DFT results

PdFr₂H₆ in Fm3̄m, no. 225, pressure: 3 GPa; HSE06; theoretical band gap 4.2 eV
antiperovskite PbSr₃O in Pm3̄m, no. 221, (110) biaxial strain, ε = +1%; HSE06; theoretical band gap 0.2 eV
Ga₃AsSb₂ in P3m1, no. 156, pressure: 6 GPa; PBEsol; theoretical band gap 0.0 eV
Na₂H₂Cl₃F in Pm, no. 6; r²SCAN; theoretical band gap 5.6 eV
Ag₂AuMg₄ in R3̄m, no. 166; HSEsol+SOC; theoretical band gap 0.0 eV
Cu₂LiCsBr₄ in I222, no. 23; PBE0; theoretical band gap 4.5 eV
beryllium monosulfide in P3̄m1, no. 164, (0001) biaxial strain, ε = -3%; LDA; theoretical band gap 3.3 eV [observed: unstrained BeS (F-43m): band gap 5.5 eV]
LaCd3Al2 in P6/mmm; r²SCAN; theoretical band gap 0.0 eV
ZnMgTi₂La₄N₂ in I4/mmm, no. 139; HISS; theoretical band gap 0.0 eV
BSiAsN₄ in R3, no. 146; MS0; theoretical band gap 4.3 eV
In₂NaI₃ in Immm, no. 71, (010) biaxial strain, ε = -1.5%; PBE0+SOC; theoretical band gap 2.6 eV
HfZrCo2As2 in P-4m2; HSE06; theoretical band gap 1.9 eV